formula & space group & case & functional & remark & result \\
\hline
PtSeTe & P3m1 & (11-20) surface, 3.9 Å film & PW91 & - & CBM depth below vacuum 4.10 eV \\
(100) rutile stannic oxide surface & - & film thickness 11.9 Å & CHGNet 0.3.0 (machine-learned potential) & - & E$_{surf}$ 0.94 J/m2 \\
(11$\bar{2}$0) GaAl$_2$P$_3$ surface & P3m1 & film thickness 7.7 Å & DFT (PBE) & - & CBM depth below vacuum 4.33 eV \\
B2 NiMn & - & - & DFT (PBEsol) & - & magnetic moment 2.15 Bohr magnetons per atom \\
HfSnS$_2$Te$_2$ & P3m1 & Ga substituting for Sn, (0001)-oriented, in-plane biaxial strain of -0.5%, 1 of 4 sites doped & rev-vdW-DF2 & - & mean density of states in a window of roughly ±0.4 eV centred on E$_F$ 0.309 states/eV per atom \\
(11$\bar{2}$0) CaAl$_2$PbSi surface & P3m1 & film thickness 8.7 Å & DFT-LDA & - & valence band maximum below the vacuum level 3.91 eV \\
InGa$_2$AlO$_6$ & Cm & Si substituting for Ga (site 1 of 2), sublattice concentration 1/6 & r2SCAN meta-GGA & doubtful: it includes the strain energy of another functional's geometry & substitutional energy -0.56 eV \\
LiRh2As & Fm-3m & (110) surface, 6.2 Å film & BLYP & - & mean density of states in a window of roughly ±0.2 eV centred on E$_F$ 0.467 states/eV per atom \\
ScMgAlO$_4$ & Imma & - & DFT (PBEsol) & doubtful: it includes the strain energy of another functional's geometry & formation energy -3.14 eV/atom \\
WMoGeSi$_3$ & Amm2 & - & PET-OMat-S (machine-learned potential) & - & formation energy -0.29 eV/atom \\
(010) WVO$_4$ surface & Cmmm & film thickness 10.3 Å & PET-OMat-S (machine-learned potential) & - & E$_{surf}$ 0.87 J/m2 \\
titanium orthosilicate (TiSiO$_4$) & Imm2 & (110) facet, film thickness 4.9 Å & LAK & doubtful: it includes the strain energy of another functional's geometry & E$_{surf}$ 1.42 J/m2 \\